Computed values

Ti3In (P4/mmm, tetragonal)
functional: HISS
calculated VBM–CBM gap: 0.00 eV

ScPb2BiO6 (P21/c, monoclinic)
functional: DFT-LDA
remark: doubtful
effective mass of electrons: 0.53 mₑ

Sc2Ni6Si, (0001)-cut slab, about 11 Å thick (on the ordered crystal's own axes), with Fe for the outermost Ni
functional: HISS
N(E) within ~0.2 eV of EF: 0.303 states/eV per atom
spin polarisation in the vicinity of the Fermi level: -7.05 %
maximum site-projected spin moment: 2.943 Bohr magnetons

Sn3Ge3N8 (Imm2, orthorhombic)
functional: r2SCAN meta-GGA
isotropic aggregate VS: 4.215 km/s
Debye temperature from elastic constants: 615.8 K

ilmenite-type zinc metastannate (R-3, rhombohedral), cobalt substituting for zinc (Co_Zn), 1 in 8
functional: DFT (PBEsol)
ΔE_sub: 1.94 eV

Sc3RhCo2Ge3 (Amm2, orthorhombic), (010) face, 22.1 Å film
functional: N12
work function: 3.30 eV

Li2BaAs2 (I4/mmm, tetragonal), (100) face, 13.5 Å film
functional: DFT (PBEsol)
ionisation energy: 2.95 eV

Mg2MnO3 (C2/m, monoclinic), calcium substituting for magnesium (Ca_Mg), 1 in 8
functional: r2SCAN meta-GGA
unit-cell parameter a: 5.285 Å
cell parameter along the b axis: 3.069 Å
c-axis lattice parameter: 7.547 Å
doped-site bond distance d_avg, averaged over the 6 nearest neighbours: 2.242 Å
lattice volume change on a per-atom basis: 4.038 %